non-crystalline Ge38Te46S16 was studied in r²SCAN (remark: a learned potential made the glass), where its static dielectric constant equals 18.7.
Within r2SCAN with HSE06's shift, non-crystalline 64ZrO2·16.3La2O3·19.8HfO2 (remark: a learned potential made the glass) is found to have a calculated Tauc gap of 5.20 eV and a refractive index at 633 nm of 2.126.